Calculated properties

We ran r2SCAN+D3(BJ) on monoclinic Pt3Se8Ti (space group C2/m) and found that its D(E) averaged from about 0.4 eV below to about 0.4 eV above E_F is 0.254 states/eV per atom.
We ran BLYP on AuCu5Sn6 (space group C2/m) (+3% biaxial strain in the (010) plane) and found that its D(E) averaged from about 0.4 eV below to about 0.4 eV above E_F is 0.392 states/eV per atom.